GGA-PBEsol gives SnGe₂S₆ in #5 a conduction-band effective mass of 0.35 mₑ.
r2SCAN+rVV10 gives PdNiGeSi in P21/m an E_f of -0.42 eV per atom.
PBE+D3(BJ) predicts that the Al₂GeSiO₇(010) surface in #8 (11.8-Å-thick slab) has a calculated bandgap of 2.94 eV.
PET-OMAD-S (machine-learned potential) predicts that the neutral point defect Vac(Li) in LiAu₂ in #164 (biaxially strained by +1.2% in the (0001) plane ({111} in cubic notation), cell of 27 atoms, lithium-rich conditions) has an energy of formation of 1.21 eV.
r²SCAN predicts that Sb₂SeSTe in #10 has a calculated bandgap of 0.48 eV.
PET-MAD-S 1.6 (machine-learned potential) gives Zn₃STe₂ in #8 a compression modulus of 54 GPa.
GGA-PBE gives Ga3Al2AsSb4 in Cm a V/N of 28.9 Å³/atom.
PET-OMat-S (machine-learned potential) predicts that the CoNiSi₂(010) surface in #26 (17.5-Å-thick slab) has a surface formation energy of 2.90 J/m^2.
MACE-MPA-0 (machine-learned potential) gives CdMgZn₄O₆ in #146 a compression modulus of 114 GPa.
PET-OMat-S+D3(BJ) (machine-learned potential) gives Bi₄Sb₄S₆Te₃Se₃ in #6 an isotropic shear modulus μ (Hill approximation) of 17.04 GPa, an E_VRH of 44.10 GPa, a max. Γ phonon freq. (computed cell) of 244.8 cm-1, a mixing enthalpy with respect to Cm Bi₂Sb₂S₃Se₃ and Cm Bi₂Sb₂S₃Te₃ of 9.284 meV per atom and a polycrystalline Poisson's ratio ν (Hill average) of 0.294.
PET-OMAD-S (machine-learned potential) predicts that a neutral H interstitial in Ag2CuAl3 in P3m1 (24-atom cell, from the pure elements) has an energy of formation of 0.51 eV.
PET-OMat-S+D3(BJ) (machine-learned potential) gives the neutral point defect Vac(Sb) in Ga₃SbAs₂ in #156 (24-atom cell, μi = μi(pure element)) an energy of formation of 2.27 eV.
PBE+D4 gives K₅BaSrSb₃ in #119 a conduction-band effective mass of 0.16 mₑ.
GGA-PBEsol predicts that the HgCdSTe(11-20) surface in #156 (8.7-Å-thick slab) has an EA of 4.15 eV.
LDA gives the MnNi₂Ge₂(001) surface in #63 (14.4-Å-thick slab) (remark: doubtful) a near-Fermi-level density of states (DOS, window half-width ≈ 0.2 eV) of 1.448 states/eV per atom.
GGA-PBE gives a neutral Li interstitial in InGaAl2P4 in P-42m (32-atom cell) a maximum change in position of a host atom of 0.091 Å.
GGA-PBE predicts that MgZn3O4 in Pm-3m has a theoretical density of 5.886 g cm⁻³, an average nearest-neighbor distance ⟨dNN⟩ of 2.157 Å, a unit cell dimension a of 4.313 Å, a mean bond length at the Mg site for 6-fold coordination of 2.157 Å and a mean bond length at the Zn site for 6-fold coordination of 2.157 Å.
GGA-PBEsol gives the Cd₄SSeTe₂(11-20) surface in #160 (8.8-Å-thick slab) an ionization potential (IP) of 5.51 eV.
EAM (force field) predicts that Co2PdNi in Pmmm (remark: without LO-TO splitting) has an ω_max(Γ) of 283 cm-1.
MACE-MPA-0+D3(BJ) (machine-learned potential) gives KNa₅Sb₂O₈ in #3 a V/N of 12.9 Å³/atom.
rev-vdW-DF2 gives a 2D sheet of h-gallium telluride (N = 3 layers) an EA of 4.42 eV.
vdW-DF gives the (110) facet of osbornite (titanium nitride) (7.4-Å-thick slab) (remark: doubtful: it includes the strain energy of another functional's geometry) a surface formation energy of 2.79 J/m^2.
GGA-PBEsol gives the Mo₃TlSe₃(0001) surface in #176 (6.7-Å-thick slab) a calculated bandgap of 0.00 eV. In experiments on bulk Mo3TlSe3 (Fe3Te3Tl type, P63/m), the band gap is 0 eV (a metal, no gap).
GGA-PBE predicts that the GeSi₄C(11-20) surface in #156 (5.5-Å-thick slab) has a near-Fermi-level density of states (DOS, window half-width ≈ 0.2 eV) of 0.303 states/eV per atom.